Calculated properties

## triclinic Mg3Mn3O4(BO3)2 [P1]
r2SCAN+U shifted to the HSE06 gap results
theoretical onset above band gap: 0.02 eV
onset of direct absorption at 10 per μm: 2.81 eV
direct absorption at 589 nm: 1.7 per μm
efficiency of an ideal solar cell 0.5 μm thick by direct absorption: 19.1 %

## BaLaAgTeSe2 [Cmcm]
r2SCAN+rVV10 shifted to the HSE06 gap results
theoretical onset above band gap: 0.64 eV
onset of direct absorption at 10 per μm: 3.35 eV
direct absorption at 589 nm: 0.061 per μm
efficiency of an ideal solar cell 0.5 μm thick by direct absorption: 11.0 %